formula	case	functional	remark	result
amorphous-phase Ga₂O₃	Ga atom (bonded to 5 O; 2.71 Å from the defect) at interstitial H (charge -1; as H on metal; nearest metals Ga at 1.5 Å, Ga at 2.6 Å, Ga at 2.6 Å, Ga at 2.7 Å and Ga at 3.4 Å)	DFT-r2SCAN	such values missed their lab check; a learned potential made the glass; usually not the lowest form at this charge	C_Q (e²qQ/h) of ⁷¹Ga 15.1 MHz; electric field gradient asymmetry parameter 0.63
amorphous indium gallium oxide with an atomic In:Ga ratio of 1:2	Ga atom (bonded to 4 O at 1.80 to 1.91 Å) (the highest in coupling of 3 such), melt-quench model no. 7, without defects	DFT-r2SCAN	such values missed their lab check; a learned potential made the glass	C_Q (e²qQ/h) of ⁷¹Ga 16.3 MHz; electric field gradient asymmetry parameter 0.44
amorphous In-Ga-Zn oxide (In:Ga:Zn = 1:3:2)	Ga atom (neighbours O at 1.86, 1.87 and 1.89 Å; H at 1.53 Å; nearest metal Zn at 2.86 Å; 1.53 Å from the defect) at an O vacancy holding one H (charge -1; as H on metal; the missing O was bonded to 2 Ga and 1 Zn; nearest metals Ga at 1.6 Å, Zn at 1.7 Å, Ga at 1.9 Å, Ga at 2.9 Å and Zn at 3.4 Å)	DFT-r2SCAN	such values missed their lab check; a learned potential made the glass; it may ionize in a larger cell; metals trap two of the electrons, and in HSE06 such forms are almost never as stable as charge +1	C_Q (e²qQ/h) of ⁷¹Ga -31.9 MHz; electric field gradient asymmetry parameter 0.52
amorphous gallium zinc oxide with an atomic Ga:Zn ratio of 5:1	Ga atom (bonded to 4 O at 1.82 to 1.89 Å) (the lower in coupling of 2 such), melt-quench model no. 7, without defects	DFT-r2SCAN	such values missed their lab check; a learned potential made the glass	C_Q (e²qQ/h) of ⁷¹Ga 7.8 MHz; electric field gradient asymmetry parameter 0.69
amorphous 1:4:1 indium-gallium-zinc oxide	Ga atom (bonded to 4 O; 2.58 Å from the defect) at an O vacancy holding two H (charge 0; as two H on metals; the missing O was bonded to 2 Ga and 1 Zn; nearest metals Ga at 1.8 Å, Ga at 2.4 Å, Zn at 2.6 Å, Ga at 3.0 Å and Ga at 3.6 Å)	LAK on r²SCAN geometries	such values missed their lab check; a learned potential made the glass; includes a lasting rearrangement of the glass	C_Q (e²qQ/h) of ⁷¹Ga 18.1 MHz
amorphous 2:3:1 indium-gallium-zinc oxide	Ga atom (bonded to 5 O; 3.73 Å from the defect) at interstitial H (charge +1; as a hydroxyl; nearest metals Ga at 2.3 Å, Ga at 2.5 Å, Ga at 2.5 Å, Ga at 2.9 Å and Zn at 3.0 Å)	LAK on r²SCAN geometries	such values missed their lab check; a learned potential made the glass; includes a lasting rearrangement of the glass	C_Q (e²qQ/h) of ⁷¹Ga 14.5 MHz
amorphous 4:1:1 indium-gallium-zinc oxide	Ga atom (with a share of the trapped electrons; neighbours O at 1.86, 1.91 and 1.92 Å; nearest metal Zn at 2.41 Å; 1.97 Å from the defect) at an O vacancy (charge 0; the missing O was bonded to 2 In, 1 Ga and 1 Zn; nearest metals Zn at 1.7 Å, Ga at 2.0 Å, In at 2.4 Å, In at 2.6 Å and Ga at 3.2 Å)	DFT-r2SCAN	such values missed their lab check; a learned potential made the glass	C_Q (e²qQ/h) of ⁷¹Ga -19.0 MHz; electric field gradient asymmetry parameter 0.64
amorphous 3:2:1 indium-gallium-zinc oxide	Ga atom (bonded to 4 O; 3.89 Å from the defect) at interstitial H (charge -1; as H on metal; nearest metals In at 1.8 Å, In at 2.2 Å, Ga at 3.0 Å, Zn at 3.6 Å and In at 3.7 Å)	LAK on r²SCAN geometries	such values missed their lab check; a learned potential made the glass; usually not the lowest form at this charge; includes a lasting rearrangement of the glass	C_Q (e²qQ/h) of ⁷¹Ga 23.6 MHz
amorphous gallium zinc oxide with an atomic Ga:Zn ratio of 1:1	Ga atom (bonded to 5 O; 2.95 Å from the defect) at an O vacancy with one H 4.0 Å away (charge -1; as H on metal; the missing O was bonded to 2 Ga and 2 Zn; the metals nearest to the vacant site are Ga at 1.3 Å, Zn at 1.8 Å, Zn at 2.1 Å, Zn at 3.2 Å and Zn at 3.4 Å)	DFT-r2SCAN	such values missed their lab check; a learned potential made the glass; metals trap two of the electrons	C_Q (e²qQ/h) of ⁷¹Ga 21.0 MHz; electric field gradient asymmetry parameter 0.26
amorphous In-Ga oxide (In:Ga = 1:5)	Ga atom (neighbours O at 1.80, 1.83 and 1.85 Å; H at 1.71 Å; nearest metal Ga at 3.04 Å; 1.71 Å from the defect) at an O vacancy holding two H (charge +2; as one H on metal and a hydroxyl; the missing O was bonded to 3 Ga; nearest metals Ga at 1.9 Å, Ga at 1.9 Å, Ga at 3.1 Å, Ga at 3.8 Å and Ga at 3.9 Å)	DFT-r2SCAN	such values missed their lab check; a learned potential made the glass	C_Q (e²qQ/h) of ⁷¹Ga 20.0 MHz; electric field gradient asymmetry parameter 0.56
amorphous gallium zinc oxide with an atomic Ga:Zn ratio of 2:1	Ga atom (bonded to 4 O; 3.74 Å from the defect) at interstitial H (charge -1; as H on metal; nearest metals Ga at 1.7 Å, Zn at 1.8 Å, Ga at 2.2 Å, Zn at 3.0 Å and Ga at 3.1 Å)	LAK on r²SCAN geometries	such values missed their lab check; a learned potential made the glass; usually not the lowest form at this charge	C_Q (e²qQ/h) of ⁷¹Ga 13.2 MHz
amorphous 2:1:2 indium-gallium-zinc oxide	Ga atom (bonded to 4 O; 2.72 Å from the defect) at interstitial H (charge -1; as a hydroxyl; nearest metals In at 2.6 Å, In at 2.7 Å, Ga at 2.7 Å, In at 2.8 Å and In at 3.0 Å)	LAK on r²SCAN geometries	such values missed their lab check; a learned potential made the glass; it may ionize in a larger cell; metals trap two of the electrons, and in HSE06 such forms are almost never as stable as charge +1; includes a lasting rearrangement of the glass	C_Q (e²qQ/h) of ⁷¹Ga 32.7 MHz